GaSe, sheet | PBE0@PBE | ionization energy 6.7 eV
VReS4, nanosheet, biaxially strained in plane by +2% | DFT-PBEsol | ionization energy 5.6 eV